Calculated properties

r²SCAN predicts that N on C's site next to Si on C's site in 4H-SiC (P63mc) (4H polytype, charge -1, on the C site with 4 Si at 1.89 Å and the C site with 4 Si at 1.88 to 1.90 Å) (remark: such values missed their lab check; the frozen core may make Si's shifts 10 to 20% too large) has a Si 2p initial-state CLS (binding-energy scale, perfect-crystal reference) of one atom at a distance of 1.5 Å from the defect centre of -3.09 eV, a Si 2p initial-state CLS (binding-energy scale, perfect-crystal reference) of one atom at a distance of 1.6 Å from the defect centre of -1.10 eV, an initial-state E_B(defective) − E_B(pristine) for Si 2p, averaged over 2 atoms 2.3 Å from the defect center of 0.01 eV, an initial-state E_B(defective) − E_B(pristine) for Si 2p, averaged over 2 atoms 2.7 Å from the defect center of -0.86 eV, a Si 2p initial-state CLS (binding-energy scale, perfect-crystal reference) of one atom at a distance of 3.0 Å from the defect centre of -0.10 eV and a Si 2p initial-state CLS (binding-energy scale, perfect-crystal reference) of one atom at a distance of 3.7 Å from the defect centre of -0.82 eV.